DFT results

[GGA-PBEsol] scheelite-type hafnium germanate, (001) slab, 10.5 Å film: γ_surf = 1.13 J m-2
[GGA-PBE] InGaAlN₃ in No. 4, (001) slab, 9.8 Å film (remark: doubtful: it includes the strain energy of another functional's geometry): γ_surf = 2.05 J m-2
[GGA-PBEsol] GaAl2P3 in P3m1, (11-20) surface, 3.9 Å film: γ_surf = 0.77 J m-2
[MEAM (force field)] Co₄Pd₃ in No. 12, (100) slab, 10.4 Å film: γ_surf = 2.20 J m-2
[LDA (VWN)] beta-Sn in I41/amd, (001) surface, 11.1 Å film (remark: doubtful: it includes the strain energy of another functional's geometry): γ_surf = 0.58 J m-2 [measured: Sn (I41/amd): mean surface energy 0.685 J/m² (solid-vapour, at the melting point)]
[SevenNet-l3i5+D3(BJ) (machine-learned potential)] yttrium trifluoride (YF₃) in No. 62, (010) slab, 6.9 Å film: γ_surf = 0.66 J m-2
[r²SCAN] LaPd₂Ge₂ in No. 139, (100) slab, 8.8 Å film (remark: doubtful: it includes the strain energy of another functional's geometry): γ_surf = 1.26 J m-2
[EAM (force field)] PdAg₂ in No. 12, (100) slab, 4.6 Å film: γ_surf = 1.07 J m-2
[GGA-PBEsol] TaAl in P4/mmm, (110) surface, 6.0 Å film: γ_surf = 2.30 J m-2
[r2SCAN+D3(BJ)-ATM] HfTiGeSi3 in C2, (100) surface, 4.3 Å film: γ_surf = 1.68 J m-2
[GGA-PBE] Al₃NAs₂ in No. 119, (100) slab, 7.5 Å film: γ_surf = 0.58 J m-2
[GGA-PBE] zinc-blende cadmium telluride in No. 216, (110) slab, 11.7 Å film: γ_surf = 0.21 J m-2
[GGA-PBEsol] Pt2Mo-type VNi2 in Immm, (010) surface, 8.8 Å film: γ_surf = 3.26 J m-2
[SevenNet-l3i5 (machine-learned potential)] Ti₂NbCN₂ in No. 71, (001) slab, 13.7 Å film: γ_surf = 2.09 J m-2
[GGA-PBE] LiMg₂Pt in No. 225, (110) slab, 11.3 Å film (remark: doubtful: it includes the strain energy of another functional's geometry): γ_surf = 1.07 J m-2
[GGA-PBE] alpha-MoSi2 in I4/mmm, (001) surface, 15.6 Å film (remark: doubtful: it includes the strain energy of another functional's geometry): γ_surf = 2.41 J m-2